Calculated properties

- ZnReF6 (R-3, no. 148): r2SCAN meta-GGA volume 13.0 Å³ per atom
- Zr4Bi3 (I-43d, no. 220), neutral Zr self-interstitial (Zr(i)), periodic cell with 28 atoms: r2SCAN meta-GGA largest shift of a host atom 0.291 Å
- KTaO3 (Pm-3m), As substituting for Ta, 12.5% As: DFT (PBEsol) onset of strong absorption (10 per μm) 3.009 eV, reflectance at 589 nm 19.23 %, refractive index at 589 nm 2.562, extinction coefficient at 589 nm 0.004, refractive index at 193 nm 1.054, extinction coefficient at 193 nm 1.262
- Nb2MoCN2 (P3m1, no. 156), Pb on the Nb site (Pb(Nb)) (next to 3 C and 3 N), 1/8 substitution: SevenNet-l3i5 (machine-learned potential) substitution energy 4.57 eV
- Ca3NiAl3Si2(10-10) slab (P-62m, no. 189), 17.7 Å thick film: BLYP density of states within about 0.2 eV of the Fermi level 0.566 states/eV per atom
- Nb5Al (Cmmm, no. 65): rev-vdW-DF2 density of states within about 0.2 eV of the Fermi level 0.905 states/eV per atom
- CaY8 (I4/mmm, no. 139): PET-MAD-S 1.6 (machine-learned potential) volume 33.9 Å³ per atom
- CoPtNiSi3(11-20) slab (R3m, no. 160), 3.7 Å thick film: optB88-vdW (remark: doubtful: the cells may differ in a second way, such as a distortion that only some of them made, so their differences needn't come from the stated change) density of states within about 0.2 eV of the Fermi level 0.696 states/eV per atom
- RhPdZnGa (P4mm, no. 99): r2SCAN meta-GGA lattice constant a 3.040 Å, lattice constant c 5.952 Å
- Cd2ZnSSe2(110) slab (Cmc21, no. 36), 12.4 Å thick film: HSE06 hybrid DFT ionization potential 6.12 eV
- GdRu2B2 (Fddd), (001) surface, 9.7 Å film: r2SCAN meta-GGA work function 3.47 eV
- Ba3In2Ge2 (Immm), (100) surface, 11.2 Å film: DFT (PBEsol) density of states within about 0.2 eV of the Fermi level 1.100 states/eV per atom
- K3InBr4 (I4/mmm, no. 139): HSE06 hybrid DFT calculated widest gap near the Fermi level 3.194 eV, calculated gap between filled and empty levels 3.194 eV
- MnPtNi2N (P4/mmm, no. 123), Cu on the Mn site (Cu(Mn)), 1/8 substitution: r2SCAN meta-GGA density of states within about 0.4 eV of the Fermi level 0.736 states/eV per atom, spin polarisation near the Fermi level -22.62 %, net spin moment of the cell 2.425 μB, largest spin moment on one atom 3.301 μB
- W2S3Te, isolated sheet: r2SCAN+rVV10 (remark: doubtful) electron affinity 4.33 eV
- MgSeO4 (I-4), (100) surface, 5.4 Å film: HSE06 hybrid DFT calculated band gap 5.75 eV
- HfZn3Al3 (R-3m): DFT (PBEsol) bulk modulus 89 GPa
- wolframite-type NiMoO4 (P2/c), Li substituting for Ni, 12.5% Li: PBEsol+DMFT (remark: not the ground state) largest lasting moment of a d shell in the paramagnet 1.751 μB, largest instantaneous moment of a d shell 1.837 μB
- W5Cr(100) slab (C2/m, no. 12), 9.3 Å thick film: DFT (PBEsol) density of states within about 0.2 eV of the Fermi level 0.709 states/eV per atom
- InAl3P4 (R3m), neutral In-on-P antisite (site 1 of 4), 32-atom cell, from the pure elements: DFT (PBEsol) (remark: doubtful) formation energy 2.71 eV
- MgPt3O8 (R-3m), neutral Cu interstitial, 48-atom cell, from the pure elements: DFT-LDA (remark: doubtful: it includes the strain energy of another functional's geometry) formation energy -1.54 eV
- In5Ga2Te5Se2 (P1, no. 1), neutral Se vacancy (V(Se)) (next to 6 In), periodic cell with 42 atoms: HSE06 hybrid DFT density of states within about 0.4 eV of the Fermi level 0.324 states/eV per atom
- PtNiCuAl3 (P3m1, no. 156): DFT (PBEsol) density of states within about 0.4 eV of the Fermi level 0.271 states/eV per atom
- SrGa2Se2Te2 (Cccm), Cl substituting for Se, 1 in 8: r2SCAN+rVV10 (remark: doubtful: it includes the strain energy of another functional's geometry) substitution energy 0.11 eV
- Pd7GaAs2 (I4/mmm, no. 139): DFT (PBEsol) volume 15.5 Å³ per atom
- Zr3Rh2AuAl3 (P-62m, no. 189): r2SCAN meta-GGA lattice constant a 7.265 Å, lattice constant c 3.477 Å, density 7.914 g/cm³, mean distance to the nearest neighbour 2.697 Å, shortest distance between two atoms 2.617 Å
- Cs2TlTiBr6 (I4/mmm, no. 139): r2SCAN meta-GGA net spin moment of the cell 3 μB, largest spin moment on one atom 0.923 μB
- CaV2O5 (Cmcm, no. 63): r2SCAN meta-GGA largest spin moment on one atom 0.777 μB
- RbKAuSb (Ama2, no. 40), neutral Au-on-Sb antisite defect (Au(Sb)), periodic cell with 32 atoms: HSE06 hybrid DFT calculated widest gap near the Fermi level 0.796 eV, calculated gap between filled and empty levels 0.796 eV
- RuPt(110) slab (P4/nmm, no. 129), 3.8 Å thick film: HSE06 hybrid DFT work function 5.35 eV
- M-type lutetium tantalate, Zn on the Ta site (Zn(Ta)), 1/4 substitution: r2SCAN+rVV10 calculated widest gap near the Fermi level 3.407 eV, calculated gap between filled and empty levels 0.042 eV
- InBi3Te4 (I4/mmm), (100) surface, 12.8 Å film: HSE06 hybrid DFT (remark: doubtful) density of states within about 0.2 eV of the Fermi level 0.415 states/eV per atom